{"compound": "tetragonal Nb4N3", "space_group": "I4/mmm", "system": "In interstitial (In_i)", "method": "RPBE on r²SCAN geometries", "remark": "not checked against measurements", "dissolution energy of In, referenced to bulk In [eV]": 7.56}
{"compound": "hexagonal MoC", "space_group": "P-6m2", "system": "F interstitial (F_i), most stable configuration, F chemical potential from HF (reactant) and H2 (product)", "method": "RPBE on rescaled r²SCAN geometries", "remark": "not checked against measurements", "heat of solution without zero-point correction [eV]": 5.40, "heat of solution with the ZPE correction calculated in r2SCAN [eV]": 5.36}
{"compound": "NbSi2", "space_group": "P6222", "system": "W on Nb's site", "method": "PBEsol on r²SCAN geometries", "remark": "not checked against measurements", "solution energy of W relative to bulk W and bulk Nb [eV]": 0.80}
{"compound": "tetragonal IrO2", "space_group": "P4_2/mnm", "system": "Ti interstitial (Ti_i)", "method": "RPBE on r²SCAN geometries", "remark": "not checked against measurements", "dissolution energy of Ti, referenced to bulk Ti [eV]": -1.50}